[DFT-r2SCAN] low-density amorphous structure of InGaZnO4 at 5.53 grams per cubic centimetre, In atom (bonded to 5 O; 3.88 Å from the defect) at an O vacancy holding one H (charge +1; as H on metal; the missing O was bonded to 3 Ga and 1 Zn; nearest metals Ga at 2.1 Å, Zn at 2.2 Å, Ga at 2.4 Å, Ga at 2.5 Å and Ga at 3.1 Å) (remark: not checked against measurements; a learned potential made the glass; the structure isn't a minimum in HSE06; without the cell's charged background, about 0.2 eV higher per unit of positive charge; with the core hole its sign may differ): initial-state In 1s core-level binding energy shift relative to the In average in the defect-free film = -0.10 eV, In 1s BE shift (initial state only, same atom, defective minus pristine) = 0.29 eV
[DFT-r2SCAN] am-In2O3, In atom (bonded to 5 O; to 6 O without the defect; 2.35 Å from the defect) at an O vacancy (charge 0; the missing O was bonded to 4 In; nearest metals In at 2.0 Å, In at 2.0 Å, In at 2.4 Å, In at 2.7 Å and In at 4.0 Å) (remark: not checked against measurements; a learned potential made the glass; it may ionize in a larger cell; with the core hole its sign may differ): initial-state In 1s core-level binding energy shift relative to the In average in the defect-free film = 0.47 eV, In 1s BE shift (initial state only, same atom, defective minus pristine) = 0.37 eV
[DFT-r2SCAN] amorphous In-Ga-O with In:Ga = 3:1, In atom (bonded to 6 O; 3.88 Å from the defect) at an O vacancy (charge 0; the missing O was bonded to 1 In and 2 Ga; nearest metals Ga at 2.0 Å, In at 2.0 Å, Ga at 2.7 Å, Ga at 3.2 Å and In at 3.5 Å) (remark: not checked against measurements; a learned potential made the glass; with the core hole its sign may differ): initial-state In 1s core-level binding energy shift relative to the In average in the defect-free film = 0.35 eV, In 1s BE shift (initial state only, same atom, defective minus pristine) = 0.15 eV
[DFT-r2SCAN] a-In–Ga–Zn–O with cation ratio In:Ga:Zn = 2:1:1, In atom (with a share of the trapped electrons; neighbours O at 2.05, 2.13, 2.23 and 2.33 Å; nearest metal In at 2.72 Å; 5.37 Å from the defect) at interstitial H (charge -1; as a hydroxyl; nearest metals Zn at 2.5 Å, Zn at 2.6 Å, Ga at 2.7 Å, In at 2.8 Å and Ga at 3.0 Å) (remark: not checked against measurements; a learned potential made the glass; the structure isn't a minimum in HSE06; metals trap two of the electrons, and in HSE06 such forms are almost never as stable as charge +1; includes a lasting rearrangement of the glass; without the cell's charged background, about 0.2 eV higher per unit of positive charge; with the core hole its sign may differ): initial-state In 1s core-level binding energy shift relative to the In average in the defect-free film = 0.26 eV, In 1s BE shift (initial state only, same atom, defective minus pristine) = -0.30 eV
[DFT-r2SCAN] amorphous In-Ga-O with In:Ga = 1:1, In atom (bonded to 6 O; 3.76 Å from the defect) at an O vacancy holding two H (charge +2; as one H on metal and a hydroxyl; the missing O was bonded to 1 In and 2 Ga; nearest metals In at 2.0 Å, Ga at 2.2 Å, Ga at 2.2 Å, Ga at 3.2 Å and In at 3.3 Å) (remark: not checked against measurements; a learned potential made the glass; the structure isn't a minimum in HSE06; without the cell's charged background, about 0.2 eV higher per unit of positive charge; with the core hole its sign may differ): initial-state In 1s core-level binding energy shift relative to the In average in the defect-free film = 0.16 eV, In 1s BE shift (initial state only, same atom, defective minus pristine) = 0.29 eV
[DFT-r2SCAN] amorphous In-Zn-O with In:Zn = 1:3, In atom (bonded to 5 O; 2.62 Å from the defect) at interstitial H (charge +1; as a hydroxyl; nearest metals Zn at 2.4 Å, Zn at 2.5 Å, Zn at 2.5 Å, Zn at 2.5 Å and In at 2.6 Å) (remark: not checked against measurements; a learned potential made the glass; without the cell's charged background, about 0.2 eV higher per unit of positive charge; with the core hole its sign may differ): initial-state In 1s core-level binding energy shift relative to the In average in the defect-free film = 0.25 eV, In 1s BE shift (initial state only, same atom, defective minus pristine) = 0.07 eV
[DFT-r2SCAN] amorphous In-Ga-Zn oxide (In:Ga:Zn = 10:1:1), In atom (bonded to 5 O; 2.64 Å from the defect) at an O vacancy (charge +2; the missing O was bonded to 4 In; nearest metals In at 2.2 Å, In at 2.5 Å, In at 2.6 Å, In at 2.6 Å and In at 3.7 Å) (remark: not checked against measurements; a learned potential made the glass; without the cell's charged background, about 0.2 eV higher per unit of positive charge; with the core hole its sign may differ): initial-state In 1s core-level binding energy shift relative to the In average in the defect-free film = 0.33 eV, In 1s BE shift (initial state only, same atom, defective minus pristine) = 0.09 eV
[DFT-r2SCAN] a-In–Ga–Zn–O with cation ratio In:Ga:Zn = 1:3:2, In atom (with a share of the trapped electrons; neighbours O at 2.14 and 2.43 Å; nearest metal Ga at 3.01 Å; 2.57 Å from the defect) at interstitial H (charge -1; as a hydroxyl; nearest metals Ga at 2.4 Å, Ga at 2.4 Å, In at 2.6 Å, In at 2.6 Å and Ga at 3.0 Å) (remark: not checked against measurements; a learned potential made the glass; it may ionize in a larger cell; metals trap two of the electrons, and in HSE06 such forms are almost never as stable as charge +1; without the cell's charged background, about 0.2 eV higher per unit of positive charge; with the core hole its sign may differ): initial-state In 1s core-level binding energy shift relative to the In average in the defect-free film = 0.03 eV, In 1s BE shift (initial state only, same atom, defective minus pristine) = -0.60 eV